YOCl (R-3m)
functional: r2SCAN and r2SCAN+rVV10
frequency of the highest polar LO mode: 580 cm-1

monoclinic Ca2VO3(AsO4) (#8)
functional: r²SCAN
frequency of the highest polar LO mode: 992 cm-1

tetragonal Ca3BN3 (#123)
functional: r²SCAN
frequency of the highest polar LO mode: 1775 cm-1

orthorhombic RbFe2Te3 (rubidium iron telluride) (#63)
functional: r2SCAN+rVV10 and PBEsol+U
frequency of the highest polar LO mode: 255 cm-1

tetragonal DyBi2O4Br (#123)
functional: r²SCAN
frequency of the highest polar LO mode: 539 cm-1

orthorhombic Ag2NiScF7 (silver nickel scandium fluoride) (#44)
functional: r2SCAN+U and HSE06
frequency of the highest polar LO mode: 593 cm-1

NiTi(PO4)2 (R3)
functional: r2SCAN+U and HSE06
frequency of the highest polar LO mode: 1304 cm-1

orthorhombic Sr2CaP4 (strontium calcium phosphide) (#43)
functional: r2SCAN and r2SCAN+rVV10
frequency of the highest polar LO mode: 411 cm-1

SrGa2SnO6 (R-3)
functional: r²SCAN
frequency of the highest polar LO mode: 649 cm-1

InTeI (P21/c)
functional: r2SCAN and r2SCAN+rVV10
frequency of the highest polar LO mode: 199 cm-1

BaY2Se4 (Cmcm)
functional: r2SCAN and r2SCAN+rVV10
frequency of the highest polar LO mode: 255 cm-1

triclinic LaNiO2(O2) (#2)
functional: r2SCAN+U and HSE06
frequency of the highest polar LO mode: 737 cm-1